Hf4ZrC5 (Immm) by LAK (remark: doubtful: it includes the strain energy of another functional's geometry) -> ΔHf -1.1 eV atom⁻¹
rhombohedral Hf2PtNiSn2 (R3m, no. 160) by PW91 (remark: doubtful: it includes the strain energy of another functional's geometry) -> ΔHf -0.7 eV atom⁻¹
trigonal Cd12S9TeSe2 (P31m, no. 157) by LAK (remark: doubtful: it includes the strain energy of another functional's geometry) -> ΔHf -0.9 eV atom⁻¹
rhombohedral Hg2Zn3S5 (R3m, no. 160) by r2SCAN (remark: doubtful: it includes the strain energy of another functional's geometry) -> ΔHf -0.6 eV atom⁻¹